{"compound": "BaPt5", "space_group": "P6/mmm", "system": "(10-11) surface, ending in half a plane of Pt over Pt and Pt and, on the other side, ending in half a plane of Pt over BaPt2", "method": "r2SCAN meta-GGA", "surface energy γ̄ (mean of top and bottom surfaces) [J/m^2]": 1.62, "mean direction-averaged surface stress (tensile positive) [N/m]": 1.7}
{"compound": "rhombohedral In₆TeO₁₂", "space_group": "R3̄", "system": "F substituting for O, 18f lattice site located at 0.02, 0.22, 0.4", "method": "r2SCAN with HSE06 band edges", "remark": "further charges may be stable", "ε(0/+) − Ev [eV]": 2.86, "Ec − ε(0/+) [eV]": 0.01}
{"compound": "rhombohedral Zn₂GaCr₃Te₈", "space_group": "R3̄m", "system": "(011̄2) slab, a half layer of Cr₂Te₄ termination above Zn", "method": "r2SCAN+rVV10", "surface energy [J/m^2]": 0.55}
{"compound": "trigonal Yb₂O₂(CN₂)", "space_group": "P3̄m1", "system": "(0001) slab, O termination above Yb, from the bulk band edges", "method": "HSE06 hybrid DFT", "E_vac − E_VBM [eV]": 7.09}
{"compound": "monoclinic SbPO₄ (antimony orthophosphate)", "space_group": "P2₁/m", "system": "S substituting for O, site multiplicity 2, Wyckoff letter e, coordinates 0.39 0.25 0.55", "method": "r2SCAN+rVV10 with HSE06 band edges", "remark": "further charges may be stable", "ZPL (e⁻ capture at q = +1) [eV]": 4.38, "Franck–Condon relaxation energy on electron trapping by the +1 charge state [eV]": 1.05, "average phonon energy ⟨ħω⟩ for electron trapping at a defect of charge +1 [meV]": 57, "lower bound on the electron–phonon coupling strength (Huang–Rhys S) for electron capture at defect charge +1": 18.4, "classical electron capture barrier for charge state +1 [eV]": 2.63, "emission peak energy for radiative electron capture in charge state +1 [eV]": 3.33}
{"compound": "monoclinic U₂Mo₃Si₄", "space_group": "P2₁/c", "system": "(001) slab, a half layer of Mo termination above 2 Si, U, Mo, U, 2 Si, 2 Mo and 2 Si", "method": "r2SCAN meta-GGA", "surface energy [J/m^2]": 2.13}
{"compound": "Ta₃AlC₂ MAX phase", "system": "dilute Se impurity", "method": "r2SCAN meta-GGA", "remark": "it replaces Al; with a chemical potential of -0.37 eV for the replaced atom", "solution enthalpy referenced to the pure solute element [eV]": 1.78}
{"compound": "tetragonal AgZn₂AlS₄", "space_group": "I4̄2m", "system": "(101) slab, a half layer of Ag termination above S, from the bulk band edges", "method": "HSE06 hybrid DFT", "E_vac − E_VBM [eV]": 6.66}
{"compound": "tetragonal NaLi₂CuBr₄", "space_group": "I4̄2m", "system": "antisite Cu on the Li sublattice", "method": "r2SCAN+rVV10 with HSE06 band edges", "ZPL (e⁻ capture at q = +1) [eV]": 3.17, "Franck–Condon relaxation energy on electron trapping by the +1 charge state [eV]": 0.19, "emission peak energy for radiative electron capture in charge state +1 [eV]": 2.98, "PL band width W(300 K) for electron capture by the +1 state [eV]": 0.23}
{"compound": "clinopyroxene NaGe₂VO₆", "system": "(110) slab, O termination above VO, from the bulk band edges", "method": "r2SCAN+U", "E_vac − E_VBM [eV]": 5.81}
{"compound": "tetragonal cupric chromite", "space_group": "I4₁/amd", "system": "(101) slab, Cu termination above 2 O, from the bulk band edges", "method": "HSE06 hybrid DFT", "E_vac − E_VBM [eV]": 8.12}
{"compound": "Cu₁.₀₈₃Ag₁.₉₁₇AsS₄", "space_group": "Pmn2₁", "system": "randomly substituted solid solution", "method": "HSE06 hybrid DFT", "band gap from the valence band maximum to the conduction band edge near k = (0, 0, 0.34) [eV]": 1.59}